Computed values

According to PBEsol, Si: silicon with 4 C added, structure 9ecbe0 has an energy from the start of -5.67 eV. According to PBEsol, HfO2 in the polar orthorhombic phase after addition of 1 Al, 1 La and 1 O and removal of 2 Hf (q = −2, structure 089126) has an energy from the start of 0.16 eV.